Computed values

alpha-O (space group C2/m); HSE06+D3; magnetic moment 1.00 μB per atom
RuPtNiAl (space group F-43m); MACE-MPA-0 (machine-learned potential); formation energy -0.24 eV per atom
rhombohedral In<sub>6</sub>WO<sub>12</sub> (space group R-3), ε<sub>biax</sub> = +2.4% in the (10-10) plane; DFT (PBEsol); electron effective mass 0.23 electron masses
tetragonal ordered FrNa<sub>0.5</sub>Li<sub>0.5</sub>Se (space group P-4m2), +3% [100] uniaxial strain; PET-MAD-S 1.6 (machine-learned potential); volume 33.0 Å³ per atom